orthorhombic CuPt2(001) surface (space group Cmcm), slab thickness = 3.9 Å by HSE06 → density of states within about 0.2 eV of the Fermi level 0.551 states/eV per atom
monoclinic Al4Co3Cu (space group P2/m), Pt_Cu center, site fraction 1/4 by HSE06 → density of states within about 0.4 eV of the Fermi level 0.277 states/eV per atom
orthorhombic C3FeLa3 (space group Cmcm) by PET-OMat-S (machine-learned potential) → energy of formation -0.14 eV per atom
2H-SnS2 (space group P-3m1) by r²SCAN+D3(BJ) → lattice constant a 3.658 Å, lattice constant c 5.940 Å [expt.: a = 3.649, c = 5.902 Å (single crystal, grown by chlorine vapor transport, 730-680 C, X-ray diffraction)]
tetragonal CuO2Sr, Te_Cu center, site fraction 1/8 by vdW-DF-cx (remark: doubtful: the average over energy may be far from the value at the Fermi level itself, and can even change the other way) → density of states within about 0.4 eV of the Fermi level 0.154 states/eV per atom
monoclinic Ge3MoSiW (space group Cm) by MACE-MPA-0 (machine-learned potential) → bulk modulus 180 GPa
orthorhombic Ga3La2Pd4Si (space group C222), Hg_Ga center (4-fold site), site fraction 1/9 by PBEsol → substitution energy 1.02 eV
monoclinic Ag8In3Sr3 (space group C2/m) by PBEsol → density of states within about 0.4 eV of the Fermi level 0.448 states/eV per atom